rVV10 run on monoclinic TaWS3Se (space group Cm), isolated sheet, 1-layer finished: calculated band gap Eg = 0.00 eV
PBEsol run on Sn3GeRuP4 (space group P1) finished: calculated band gap Eg = 0.58 eV
AM05 run on monoclinic AgCu3Ni2Sn2 intermetallic (space group C2/m) finished: calculated band gap Eg = 0.00 eV
r2SCAN run on tetragonal Hf3ScGe4Sb4 (space group I4mm) finished: calculated band gap Eg = 0.00 eV